DFT results

4H-SiC, vacancy–Sc complex (V(C)–Sc(Si)), 4H polytype, charge 0, spin 1/2, on the hexagonal site of C and the quasi-cubic site of Si, about Cs symmetry, nucleus: Si with 3 C at 1.85 to 1.90 Å, 3.23 Å from the atom with the most spin, mean of 2 alike by HSE06 (remark: the isotropic part lacks core polarization) -> A_iso(²⁹Si) -38.7 MHz, A_dip(²⁹Si) (A∥ = A_iso + 2A_dip) -7.70 MHz
diamond cubic Si, Ga–Au complex (Ga(Si)–Au(Si)), charge 0, spin 1, about C3v symmetry, nucleus: Si with 4 Si at 2.34 to 2.36 Å, 3.91 Å from the atom with the most spin, mean of 6 alike by PBEsol on HSE06 geometries (remark: the ground state is unsure; the isotropic part lacks core polarization) -> A_iso(²⁹Si) -4.26 MHz, A_dip(²⁹Si) (A∥ = A_iso + 2A_dip) -1.75 MHz